Simulation summary

gas-phase DEA reaction CoF2 + e⁻ → CoF + F⁻; PBE0-D3(BJ)//ωB97X-D3(BJ) (remark: not checked against measurements; a ground state's spin is unsure); thermodynamic threshold energy at 0 K: 2.07 eV
the gas-phase dissociative ionization e⁻ + MoOCl(NMe2) → MoOCl + NMe2⁺ + 2 e⁻; ωB97M-V//ωB97X-D3(BJ) (remark: not checked against measurements; a ground state's spin is unsure; the ion is taken intact, though it has a lower isomer); thermodynamic threshold energy at 0 K: 12.13 eV
gas-phase dissociative ionization e⁻ + Hf(SiH3)(OMe)3 → Hf(OMe)3 + SiH3⁺ + 2 e⁻; PBE0-D3(BJ)//ωB97X-D3(BJ) (remark: not checked against measurements); thermodynamic threshold energy at 0 K: 11.07 eV
the gas-phase dissociative ionization e⁻ + MeCH=NH → CH3CHN⁺ (rearranged) + H + 2 e⁻, parent molecule: ethanimine; B2GP-PLYP-D3(BJ)//ωB97X-D3(BJ) (remark: this method's mean absolute error is over its lab check's limit); thermodynamic threshold energy at 0 K: 10.11 eV
gas-phase dissociative electron attachment e⁻ + In(MeCp)Me → In(MeCp)⁻ + CH3; PBE0-D3(BJ)//ωB97X-D3(BJ) (remark: not checked against measurements); thermodynamic threshold energy at 0 K: 0.37 eV
the gas-phase dissociative electron attachment e⁻ + CHFBr2 → CFBr2 + H⁻; CCSD(T)//ωB97X-D3(BJ) (remark: not checked against measurements); thermodynamic threshold energy at 0 K: 3.39 eV
the gas-phase ion-pair formation e⁻ + AlMe2(OEt) → AlMe2⁺ + OEt⁻ + e⁻; ωB97M-V//ωB97X-D3(BJ) (remark: not checked against measurements); thermodynamic threshold energy at 0 K: 9.47 eV
gas-phase ion-pair formation e⁻ + SnHMe2 → SnMe2⁺ + H⁻ + e⁻; CCSD(T)//ωB97X-D3(BJ) (remark: not checked against measurements); thermodynamic threshold energy at 0 K: 8.96 eV